| crystal | symmetry | system | method | remark | result |
|---|---|---|---|---|---|
| ordered TiTa0.25Nb0.75C2 | C2/m | neutral V_Ti defect (site 1 of 2), 48-atom host supercell, chemical potentials taken from the elemental phases | DFT-PBEsol | - | defect formation energy 6.96 eV |
| InS3Si | - | neutral Si_In defect in a sheet, 30-atom simulation cell | DFT (LDA) | doubtful: the moment doesn't fit the electron count, so bands are partly filled on this k-mesh | net spin magnetisation per cell 0.778 μ_B; maximum local spin moment 0.104 μ_B |
| Cs2NiPt2Se4 | Fmmm | - | PET-OMat-S (machine-learned potential) | - | G_H 5.55 GPa; Hill Young's modulus E_H 15.17 GPa; Poisson's ratio (Voigt–Reuss–Hill average) 0.366; aggregate compressional wave velocity V_P 2.051 km/s; isotropic aggregate V_S 0.944 km/s; Θ_D (elastic) 101.3 K |
| ordered AlP0.2As0.2Sb0.6 | R3m | - | MACE-MPA-0 (machine-learned potential) | - | G_H 27.34 GPa; Hill Young's modulus E_H 71.45 GPa; elastic stiffness coefficient c11 101.6 GPa; elastic stiffness coefficient c12 41.74 GPa; elastic stiffness coefficient c13 38.41 GPa; elastic stiffness coefficient c33 113.9 GPa |
| Ge2Sc7Te2 (010) surface | Imm2 | t_film = 20.6 Å | DFT-HSE06 | - | density of states within about 0.2 eV of the Fermi energy 0.601 states/eV per atom |
| Al2GeMn (001) surface | Cmcm | t_film = 3.9 Å | DFT-PBEsol | - | magnetic moment per atom 0.07 μB per atom |
| Al5SrZn2 | Immm | Cd_Al defect (7-fold site), on 1 of 20 sublattice sites | DFT-HSE06 | - | substitution energy E_sub 0.02 eV |
| InGaZnO4 (IGZO) | R3m | neutral N_i defect, 28-atom simulation cell | TASK | - | net spin magnetisation per cell 1 μ_B; maximum local spin moment 0.574 μ_B |
| Zr5P2S4 | R-3m | - | DFT (LDA) | - | density of states within about 0.4 eV of the Fermi energy 0.359 states/eV per atom |
| Hf4ZnInN2 | P-6m2 | neutral N vacancy, 32-atom cell, from the pure elements | DFT (LDA) | doubtful: it includes the strain energy of another functional's geometry | defect formation energy 5.74 eV |
| Ba3Cu2O5 | - | (010) thin film, approximately 8 Å thick, indexed in the ordered unit cell, with Ca on the outermost Ba sites | DFT-r2SCAN | - | ionization energy 3.53 eV |
| ZrTi2C3 | I4/mmm | (110) surface, 6.7 Å film | DFT (LDA) | doubtful: it includes the strain energy of another functional's geometry | γ_surf 1.96 J/m^2 |
| ordered In0.75Ga0.25P | I212121 | neutral V_In defect (site 2 of 3), 32-atom simulation cell | DFT-HSE06 | doubtful | net spin magnetisation per cell 0.235 μ_B; maximum local spin moment 0.046 μ_B |
| As3Ga6P2Sb | Cm | - | SOGGA | doubtful: it includes the strain energy of another functional's geometry | formation energy per atom -0.12 eV atom⁻¹ |
| Hf3ZrMn2GaSb2 | Amm2 | - | DFT-PBEsol | not the ground state; doubtful: the cell and its end members may not have kept one structure | energy relative to the composition-weighted average of Hf3Zr3GaSb2 and Hf3Mn3GaSb2 in their P-62m forms 60.16 meV/atom |
| ordered CdS0.75Te0.25 (010) surface | Cm | t_film = 4.2 Å | BLYP | - | electron affinity (EA) 3.12 eV |
| C5Nb2Ta2Ti | R3m | neutral Ta_Nb defect (site 1 of 2), 40-atom host supercell, chemical potentials taken from the elemental phases | DFT-HSE06 | doubtful: it includes the strain energy of another functional's geometry | defect formation energy -0.12 eV |
| Y6N5F | C2/m | (010) surface, 5.2 Å film | AM05 | - | density of states within about 0.2 eV of the Fermi energy 0.780 states/eV per atom |
| CuAl4 | R-3m | (10-11) surface, 12.1 Å film | MS-PBEl | doubtful: it includes the strain energy of another functional's geometry | γ_surf 1.01 J/m^2 |
| AlBiS2 (11-20) surface | R-3m | t_film = 8.7 Å | DFT-r2SCAN | - | average nearest-neighbor distance 2.426 Å; distance between the top and bottom atomic planes of the slab 7.319 Å; min. internuclear distance 2.259 Å |
| Mo3S5Te | - | neutral V_Mo defect (next to 5 S and 1 Te) in a sheet, 27-atom host supercell, chemical potentials taken from the elemental phases | MS0 | doubtful: it includes the strain energy of another functional's geometry | defect formation energy 6.35 eV |
| ordered Ba0.5Sr0.5ZnO2 | Amm2 | - | MS1 | - | cell volume per atom 14.9 Å³ per atom |
| Fe3Ni2Pt4 | Imm2 | - | DFT-PBEsol | - | theoretical bandgap energy 0.00 eV |
| Ca2GaMg3 | R-3m | Zn_Ga defect, on 1 of 4 sublattice sites | DFT-r2SCAN | - | a 6.017 Å; lattice constant c 14.78 Å; mean distance between the dopant and its 6 nearest neighbours 3.006 Å; volume change per atom 0.144 % |